Simulation summary

r2SCAN+rVV10 shifted to the HSE06 gap run on (H₃O)Ga(H₅O₂)F₅·2H₂O (Pc) finished: threshold energy for direct absorption of 1 per micrometer = 8.12 eV, calculated E_onset − Eg = 0.37 eV, threshold energy for direct absorption of 10 per micrometer = 9.24 eV, direct-transition absorption coefficient α(589 nm) = 0.00 per μm, ideal solar cell efficiency for a 0.5 μm thick absorber with direct absorption only = 0.0 %
r2SCAN shifted to the HSE06 gap run on Rb2U3ZrO12 (R-3m) finished: threshold energy for direct absorption of 1 per micrometer = 4.22 eV, calculated E_onset − Eg = 0.46 eV, threshold energy for direct absorption of 10 per micrometer = 4.57 eV, direct-transition absorption coefficient α(589 nm) = 0.00 per μm, ideal solar cell efficiency for a 0.5 μm thick absorber with direct absorption only = 0.0 %
r2SCAN+rVV10 shifted to the HSE06 gap run on NaTlCaCl₆ (P-31c) finished: threshold energy for direct absorption of 1 per micrometer = 3.69 eV, calculated E_onset − Eg = 0.03 eV, threshold energy for direct absorption of 10 per micrometer = 3.92 eV, direct-transition absorption coefficient α(589 nm) = 0.00 per μm, ideal solar cell efficiency for a 0.5 μm thick absorber with direct absorption only = 0.6 %
r2SCAN shifted to the HSE06 gap run on monoclinic NbO(PO₄) finished: threshold energy for direct absorption of 1 per micrometer = 4.19 eV, calculated E_onset − Eg = 0.08 eV, threshold energy for direct absorption of 10 per micrometer = 4.68 eV, direct-transition absorption coefficient α(589 nm) = 0.00 per μm, ideal solar cell efficiency for a 0.5 μm thick absorber with direct absorption only = 0.0 %
r2SCAN+rVV10 shifted to the HSE06 gap run on C₂₁H₄₄LiN₃Si₂ (P1) finished: threshold energy for direct absorption of 1 per micrometer = 4.83 eV, calculated E_onset − Eg = 0.07 eV, threshold energy for direct absorption of 10 per micrometer = 7.36 eV, direct-transition absorption coefficient α(589 nm) = 0.00 per μm, ideal solar cell efficiency for a 0.5 μm thick absorber with direct absorption only = 0.0 %
r2SCAN shifted to the HSE06 gap run on CsCO (I4/mmm) finished: threshold energy for direct absorption of 1 per micrometer = 4.42 eV, calculated E_onset − Eg = 0.76 eV, threshold energy for direct absorption of 10 per micrometer = 4.51 eV, direct-transition absorption coefficient α(589 nm) = 0.00 per μm, ideal solar cell efficiency for a 0.5 μm thick absorber with direct absorption only = 0.1 %
r2SCAN+rVV10 shifted to the HSE06 gap run on C8H12FNO4S (P-1) finished: threshold energy for direct absorption of 1 per micrometer = 4.72 eV, calculated E_onset − Eg = 0.13 eV, threshold energy for direct absorption of 10 per micrometer = 4.89 eV, direct-transition absorption coefficient α(589 nm) = 0.00 per μm, ideal solar cell efficiency for a 0.5 μm thick absorber with direct absorption only = 0.0 %
r2SCAN+rVV10 shifted to the HSE06 gap run on C4H12CuN2O6 (C2/c) finished: threshold energy for direct absorption of 1 per micrometer = 4.25 eV, calculated E_onset − Eg = 0.03 eV, threshold energy for direct absorption of 10 per micrometer = 5.96 eV, direct-transition absorption coefficient α(589 nm) = 0.00 per μm, ideal solar cell efficiency for a 0.5 μm thick absorber with direct absorption only = 0.0 %
r2SCAN+rVV10 shifted to the HSE06 gap run on C13H20ClN3O2 (P-1) finished: threshold energy for direct absorption of 1 per micrometer = 4.00 eV, calculated E_onset − Eg = 0.03 eV, threshold energy for direct absorption of 10 per micrometer = 4.00 eV, direct-transition absorption coefficient α(589 nm) = 0.00 per μm, ideal solar cell efficiency for a 0.5 μm thick absorber with direct absorption only = 0.0 %
r2SCAN+rVV10 shifted to the HSE06 gap run on Cs₂Ho₂HfS₆ (C2/m) (remark: 4f levels left out) finished: threshold energy for direct absorption of 1 per micrometer = 3.64 eV, calculated E_onset − Eg = 0.73 eV, threshold energy for direct absorption of 10 per micrometer = 3.83 eV, direct-transition absorption coefficient α(589 nm) = 0.00 per μm, ideal solar cell efficiency for a 0.5 μm thick absorber with direct absorption only = 0.7 %
r2SCAN shifted to the HSE06 gap run on CuZn₂(AsO₄)₂ (P-1) finished: threshold energy for direct absorption of 1 per micrometer = 4.10 eV, calculated E_onset − Eg = 0.02 eV, threshold energy for direct absorption of 10 per micrometer = 4.85 eV, direct-transition absorption coefficient α(589 nm) = 0.00 per μm, ideal solar cell efficiency for a 0.5 μm thick absorber with direct absorption only = 0.0 %
r2SCAN+U shifted to the HSE06 gap run on RaMn(AsO4)2 (C2/m) finished: threshold energy for direct absorption of 1 per micrometer = 3.99 eV, calculated E_onset − Eg = 0.39 eV, threshold energy for direct absorption of 10 per micrometer = 4.17 eV, direct-transition absorption coefficient α(589 nm) = 0.00 per μm, ideal solar cell efficiency for a 0.5 μm thick absorber with direct absorption only = 0.3 %